DFT results

## PtNiSi2 in Pmn21, +1.6% biaxial strain in the (100) plane
r2SCAN results
DOS near E_F (about ±0.2 eV): 0.298 states/eV per atom

## LuNi4Sn in F-43m, +1.5% biaxial strain in the (001) plane
PW91 results
DOS near E_F (about ±0.2 eV): 0.890 states/eV per atom

## PbGe in #186
r2SCAN results
DOS near E_F (about ±0.2 eV): 0.110 states/eV per atom

## Fe2CoPt in #63, sheared by +3% between the [010] and [100] axes
LDA results
DOS near E_F (about ±0.2 eV): 0.874 states/eV per atom
spin polarization ratio near the Fermi energy: -45.85 %
highest spin moment of any atom: 2.685 μB